Computed values

non-crystalline In–Ga–Zn oxide with [In]:[Ga]:[Zn] = 5:1:6, Zn atom (neighbours O at 1.86, 1.88 and 1.94 Å; nearest metal In at 2.97 Å; 4.1 Å from the defect) at an O vacancy holding one H (charge 0; as H on metal; the missing O was bonded to 1 In, 1 Ga and 1 Zn; nearest metals Ga at 2.0 Å, In at 2.1 Å, Zn at 2.5 Å, Zn at 3.3 Å and Zn at 3.7 Å); LAK on r2SCAN geometries (remark: a learned potential made the glass; it may ionize in a larger cell; this form is never the stable one in HSE06); s-projected atomic spin population (PAW sphere): 0.002 electrons; n$_{p}$↑ − n$_{p}$↓ within the atomic PAW sphere: 0.015 electrons; d-orbital spin population in the atom's PAW sphere: 0.018 electrons
reaction Rh(C2H4)2(acac)* → Rh(C2H4)(acac)* + C2H4* on Rh(211) precovered with 7.9 O per nm², 1.78 nm² cell, acac: acetylacetonate; optB88-vdW//rev-vdW-DF2 (remark: the same calculation in rev-vdW-DF2 missed its lab check on clean surfaces' barriers; the surface itself rearranges; DFT didn't follow the whole path; it binds differently on the clean surface); TS energy shift, covered minus clean surface, gas-referenced: 1.72 eV
amorphous In-Ga oxide (In:Ga = 1:5), Ga atom (with a share of the trapped electrons; neighbours O at 1.82, 1.92 and 2.02 Å; nearest metal Ga at 2.56 Å; 1.54 Å from the defect) at an O vacancy (charge 0; the missing O was bonded to 3 Ga; nearest metals Ga at 1.5 Å, Ga at 1.8 Å, Ga at 2.4 Å, Ga at 2.9 Å and In at 3.6 Å); DFT-r2SCAN (remark: such values missed their lab check; a learned potential made the glass); gallium-71 quadrupolar coupling C_Q: -22.1 MHz; asymmetry parameter η of the electric field gradient tensor: 0.76
clean (110) facet of RuAl, ordered monolayer of the alkyne C8H6 (R-C≡CH → RCC* + ½ H2, R = phenyl); optB88-vdW on rev-vdW-DF2 geometries (remark: this kind of calculation missed its lab check; r2SCAN+rVV10's magnetism here may be an artefact); grafting density σ with the lower energy per molecule (tested at 3.19 and 3.99): 3.99 molecules/nm²
Si/Ti-terminated C54-TiSi$_{2}$(131) with one Ti atom at 2.8 Å depth replaced by Mo, axis convention a < b < c; RPBE on rescaled rev-vdW-DF2 geometries (remark: the same calculation in rev-vdW-DF2 missed its lab check on pure metals); Mo-for-Ti substitution energy vs. solid molybdenum and titanium: 0.18 eV; segregation energy E$_{seg}$ with respect to the same type of site at a depth of 4.6 Å (negative if this site is favoured): 0.05 eV
W on Zn's site near the interface of amorphous Al2O3 on amorphous InGaZn4O7, 2.7 Å into the amorphous InGaZn4O7 from interface 1; HISS (remark: one site in one model; shallow levels aren't counted); stable charge q between the valence and conduction band edges of a-InGaZn$_{4}$O$_{7}$: 4 e
amorphous In-Ga oxide (In:Ga = 2:1), O atom (bonded to 3 In and 1 Ga; 3.99 Å from the defect) at an O vacancy (charge 0; the missing O was bonded to 4 In; nearest metals In at 1.8 Å, In at 1.9 Å, In at 2.4 Å, In at 2.5 Å and Ga at 3.5 Å); LAK on r2SCAN geometries (remark: such values missed their lab check; a learned potential made the glass); nuclear quadrupole coupling constant C_Q of ¹⁷O: -2.79 MHz
Sr adatom on free-standing 1H-MoTe$_{2}$ monolayer with a Mo monovacancy; rev-vdW-DF2 on r2SCAN+rVV10 geometries (remark: not checked against measurements; a trap on the path costs more to leave; leaving the opening costs more); ΔE‡ for passage through the sheet, relative to the landing site: 1.25 eV
a rearranged form of bare monoclinic ZrO2(001), after adsorbing 8.4 HCl per nm², 1.07 nm² cell; rev-vdW-DF2//r2SCAN+rVV10 (remark: a rebuilt layer, which a real surface needn't reach); modification-induced vacuum level shift, measured against the potential deep inside the slab: 0.87 eV
the reaction Hf(CH3)2Cp2* → Hf(CH3)Cp2* + CH3* on Hf/N-terminated HfN(100); rev-vdW-DF2; hafnium-carbon distance in the activated complex (bond being broken): 3.04 Å; ν‡ (magnitude of the imaginary frequency, fixed slab): 39 cm⁻¹; net Bader charge on the adsorbate in the activated complex: -0.80 e; ZPE correction to the forward barrier: -0.06 eV
non-crystalline Ga-Zn oxide of metal composition Ga:Zn = 1:2, Zn atom (bonded to 4 O at 1.94 to 2.03 Å) (the higher in coupling of 2 such), defect-free quenched configuration #5; LAK on r2SCAN geometries (remark: such values missed their lab check; a learned potential made the glass); ⁶⁷Zn C_Q: 21.3 MHz
molybdenum silicide Mo$_{3}$Si in Pm$\bar{3}$n, cubic, substitutional potassium on the molybdenum site (K$_{Mo}$), rich limits from the elemental reference phases or the onset of spontaneous vacancy formation, neglecting secondary compound phases; optB86b-vdW on r2SCAN geometries (remark: not checked against measurements); K impurity formation energy in the Mo-rich limit, referenced to bulk K: 6.09 eV; K impurity formation energy in the Si-rich limit, referenced to bulk K: 5.68 eV
4H-SiC in P63mc, Ge on Si's site next to Si on C's site, on the hexagonal site of Si and the quasi-cubic site of C, net spin 1 μB at charge +1 and 0 μB at charge 0; DFT-HSE06 (remark: the same atoms are lower as another defect); mass-weighted displacement ΔQ between charge states +1 and 0: 0.76 amu^½ Å; maximum ionic displacement between the +1 and 0 charge states: 0.05 Å
non-crystalline In–Ga–Zn oxide with [In]:[Ga]:[Zn] = 1:3:2, O atom (bonded to 1 Ga and 2 Zn; 2.64 Å from the defect) at an O vacancy with one H 2.2 Å away (charge -1; as H on metal; the missing O was bonded to 3 Ga; the metals nearest to the vacant site are Ga at 1.6 Å, Ga at 1.6 Å, Ga at 2.5 Å, Ga at 3.2 Å and Ga at 3.3 Å); HSE06 on r2SCAN geometries (remark: such values missed their lab check; a learned potential made the glass; metals trap two of the electrons, and in HSE06 such forms are almost never as stable as charge +1); nuclear quadrupole coupling constant C_Q of ¹⁷O: 5.16 MHz
Ga–N bond cleavage in Ga(OH)F(H$_{2}$O)-NHGa(OH)$_{2}$(H$_{2}$O) (a cluster model of GaN) by HF together with H$_{3}$O⁺ in aqueous solution, 3 additional explicit water molecules, 1 M preassociated etchant, incoming ligand binds to the metal first; PBE0-D3(BJ)/SMD//B3LYP-D4 (remark: this method missed its lab check; in ωB97M-V/SMD it lies below a neighboring minimum, so is no barrier from that side; includes the metal's uptake of water; the metal may hold too few waters; forms with a further bridge, which can be much lower, were left out); G(TS1) − G(separated reactants) for Ga–F formation at 25 °C: -25.2 kJ/mol
the first intermediate in the aqueous cleavage of the Si-Ge bond of SiH-Ge at a corner of a ten-atom cage cut from silicon and capped with H, as on a (111) face, with Si elsewhere (a cluster model of SiGe) by HF, 3 further explicit waters, etchant at 1 mol/L, associative path; at this point: adduct; B3LYP-D4/C-PCM; length of the Si–Ge bond to the leaving group: 2.600 Å; length of the new Si-F bond: 1.853 Å; ∠(new ligand–central atom–leaving group): 176 degrees
N$_{2}$O* → N$_{2}$* + O* on Ir(111) with 2.5 nm⁻² of preadsorbed N,N'-dimethylacetamidinate, 1.61 nm² cell, Me-amd: N,N'-dimethylacetamidinate; optB88-vdW//rev-vdW-DF2 (remark: the same calculation in rev-vdW-DF2 missed its lab check on clean surfaces' barriers; the clean surface's cell may differ in width); TS energy shift, covered minus clean surface, gas-referenced: -0.54 eV
uncovered (110) surface of GeO$_{2}$ in the rutile structure, reaction Ge* + WF6(g) → [1 W in Ge's place, with 2 F adsorbed]* + GeF4(g) at a top Ge atom (originally bonded to 5 O), cell area 1.43 nm²; rev-vdW-DF2//r2SCAN+rVV10 (remark: not checked against measurements; sensitive to the slab's thickness); conversion reaction energy: -0.43 eV
beta-Si3N4 in P63/m, C on N's site next to Si on N's site, charge -1, spin 1/2, on the N site with 3 Si at a mean 1.73 Å and the N site with 3 Si at a mean 1.73 Å, about C1 symmetry, nucleus: Si with 3 N at 1.74 to 1.79 Å and 1 C at 1.86 Å, 2.79 Å from the atom with the most spin; DD-PBE0 on HSE06 geometries (remark: this charge is never the stable one); net spin within the atom's Voronoi cell: 0.070 electrons
AlH(CH$_{3}$) adsorbed on the (10$\bar{1}$1) facet of Ni$_{2}$Al$_{3}$ with Al as the terminating layer; rev-vdW-DF2; shortest aluminum-aluminum bond from adsorbate to surface: 2.71 Å; closest H(ads)–Al(surf) contact: 1.72 Å; intramolecular Al–C bond length of the adsorbed species: 1.97 Å; intramolecular C–H bond length of the adsorbed species: 1.10 Å; intramolecular Al–H bond length of the adsorbed species: 1.76 Å
V_O migration along the ($\bar{1}$01) twin boundary of monoclinic HfO$_{2}$, in the 0 charge state; DFT-r2SCAN (remark: this method missed its lab check; not relaxed in its magnetic state); ΔE$_{seg}$ (reference: same defect in bulk HfO$_{2}$, negative = segregation favored): -0.17 eV
α-cristobalite SiO$_{2}$(101) with a single-silanol surface concentration of 4.9 × 10¹⁴ cm⁻², reaction O-H* + SiH3Me → O-SiH2Me* + H2 (first ligand exchange), simulation cell of area 1.63 nm²; HSE06-D3(BJ)//r2SCAN+rVV10 with a ωB97M-V cluster correction (remark: not checked against measurements); adsorption energy E$_{ads}$ of the reactant (negative = exothermic): -0.36 eV; reaction energy with reactants and products at infinite separation: -0.99 eV; pre-desorption reaction energy E$_{rxn}$ (vs. separated reactants): -1.05 eV; E$_{des}$ of the gas-phase product: 0.05 eV
non-crystalline In–Ga–Zn oxide with [In]:[Ga]:[Zn] = 2:1:3, O atom (bonded to 2 In, 1 Ga and 1 Zn; 3.89 Å from the defect) at an O vacancy (charge +2; the missing O was bonded to 3 In and 1 Zn; nearest metals In at 2.1 Å, In at 2.4 Å, In at 2.7 Å, Zn at 2.8 Å and Zn at 3.4 Å); HSE06 on r2SCAN geometries (remark: such values missed their lab check; a learned potential made the glass; includes a lasting rearrangement of the glass); nuclear quadrupole coupling constant C_Q of ¹⁷O: 2.58 MHz
the aqueous cleavage of the Ge-O bond of Ge(GeH3)2(OH)-OGeH3 (a cluster model of germanium's native oxide) by HF2⁻, 3 further explicit waters, etchant at 1 mol/L, associative path; LC-ωPBE-D3(BJ)/SMD//B3LYP-D4 (remark: this method missed its lab check; no saddle was found, so a constrained structure stands in for it; in ωB97M-V/SMD it lies below a neighboring minimum, so is no barrier from that side); free energy of the second transition state (Ge–O bond breaking) relative to the isolated reactants at 25 °C: 35.0 kJ/mol